Simulation summary

polar orthorhombic (Pca21) HfO2 with Sn on 6.25% of the cation sites, (001) film, -2% biaxial strain, Hf30Sn2O64 SQS cell, single domain, axis 1 = long axis, axis 3 ∥ P (fluorite reference)
functional: r²SCAN
remark: not checked against measurements
C11: 455 GPa
C22: 425 GPa
C33: 437 GPa
C23: 153 GPa
C13: 133 GPa
C12: 195 GPa